Simulation summary

CdF2, sheet, +1% biaxial strain in its plane by PET-OMat-S (machine-learned potential) => energy relative to the unstrained cell 1.291 meV/atom, mean in-plane stress, positive in tension 0.549 N/m
Ta2WMoC4 (space group Amm2), +3% biaxial strain in the (010) plane by PET-OMat-S (machine-learned potential) => energy relative to the unstrained cell 37.30 meV/atom, mean in-plane stress, positive in tension 17.36 GPa
TiMoC (space group #156), +2.4% biaxial strain in the (10-10) plane by PET-OMat-S (machine-learned potential) (remark: doubtful: the cells may differ in a second way, such as a distortion that only some of them made, so their differences needn't come from the stated change) => energy relative to the unstrained cell 15.26 meV/atom, mean in-plane stress, positive in tension 8.315 GPa
GaAlNAs (space group #156), +1% biaxial strain in the (0001) plane by SevenNet-l3i5 (machine-learned potential) => energy relative to the unstrained cell 1.200 meV/atom, mean in-plane stress, positive in tension 1.118 GPa
GaAs, +0.75% biaxial strain in the (110) plane by MACE-MPA-0 (machine-learned potential) => energy relative to the unstrained cell 1.063 meV/atom, mean in-plane stress, positive in tension 0.948 GPa
Fe4Co (space group Fmmm), -1% biaxial strain in the (001) plane by EAM (force field) => energy relative to the unstrained cell 2.586 meV/atom, mean in-plane stress, positive in tension -3.660 GPa
CdZnO2 (space group P3m1), +2.4% biaxial strain in the (0001) plane by PBEsol => energy relative to the unstrained cell 6.123 meV/atom, mean in-plane stress, positive in tension 3.016 GPa
LiAgTa2O6 (space group #146), -0.5% biaxial strain in the (0001) plane by PBEsol => energy relative to the unstrained cell 0.521 meV/atom, mean in-plane stress, positive in tension -1.131 GPa
PbSnP2 (space group #160), +3% biaxial strain in the (0001) plane by r2SCAN+D3(BJ) => energy relative to the unstrained cell 15.34 meV/atom, mean in-plane stress, positive in tension 2.558 GPa
CrN (space group #139), +1.2% biaxial strain in the (100) plane by MACE-MPA-0 (machine-learned potential) => energy relative to the unstrained cell 1.209 meV/atom, mean in-plane stress, positive in tension 1.854 GPa
Ga3AlAs4 (space group Pmm2), +1% biaxial strain in the (100) plane by GFN1-xTB (tight binding) => energy relative to the unstrained cell 1.432 meV/atom, mean in-plane stress, positive in tension 0.963 GPa
anatase (TiO2), +2% biaxial strain in the (001) plane by Buckingham (force field) => energy relative to the unstrained cell 11.63 meV/atom, mean in-plane stress, positive in tension 7.950 GPa
ordered HgS0.5Se0.5 (space group #156), -2.25% biaxial strain in the (0001) plane, other dimensions held by Stillinger-Weber (force field) => energy relative to the unstrained cell 11.89 meV/atom, mean in-plane stress, positive in tension -3.314 GPa
ordered In0.5Al0.5ScO3 (space group #146), +0.5% biaxial strain in the (0001) plane by PET-OMAD-S (machine-learned potential) => energy relative to the unstrained cell 0.639 meV/atom, mean in-plane stress, positive in tension 1.868 GPa
YCr6Ge6 (space group #191), -0.5% uniaxial strain along [0001] by PET-OMAD-S (machine-learned potential) => energy relative to the unstrained cell 0.406 meV/atom, uniaxial stress, positive in tension -1.794 GPa
In3P2As (space group C222), +1% uniaxial strain along [010] by PBE => energy relative to the unstrained cell 0.456 meV/atom, uniaxial stress, positive in tension 0.527 GPa
cubic BaTiO3 (space group #221), +5.4% shear strain between [110] and [001] by LDA => energy relative to the unstrained cell 14.88 meV/atom, shear stress 7.183 GPa
HfSn2SiO8 (space group #65), +3% biaxial strain in the (001) plane by MACE-MPA-0 (machine-learned potential) => energy relative to the unstrained cell 18.85 meV/atom, mean in-plane stress, positive in tension 8.289 GPa
In3N2P (space group #8), +5.4% shear strain between [001] and [010] by MS2 => energy relative to the unstrained cell 5.399 meV/atom, shear stress 1.703 GPa
α-GaPO4, -2.4% biaxial strain in the (0001) plane by PBE => energy relative to the unstrained cell 4.277 meV/atom, mean in-plane stress, positive in tension -1.804 GPa
Al3NP2 (space group #21), -2% uniaxial strain along [100] by MACE-MPA-0 (machine-learned potential) => energy relative to the unstrained cell 1.513 meV/atom, uniaxial stress, positive in tension -1.440 GPa
CsLiH4SO5 (space group #8), +3% biaxial strain in the (001) plane, other dimensions held by PBE => energy relative to the unstrained cell 3.081 meV/atom, mean in-plane stress, positive in tension 1.581 GPa
ordered Cd0.5Hg0.5Se0.25Te0.75 (space group #160), +0.75% biaxial strain in the (0001) plane by PET-MAD-S 1.6+D3(BJ) (machine-learned potential) => energy relative to the unstrained cell 0.822 meV/atom, mean in-plane stress, positive in tension 0.522 GPa
ordered W0.5Mo0.5S2, sheet, -0.75% uniaxial strain in its plane, at right angles to a shortest lattice vector by PET-MAD-S 1.6 (machine-learned potential) => energy relative to the unstrained cell 0.680 meV/atom, uniaxial stress, positive in tension -0.990 N/m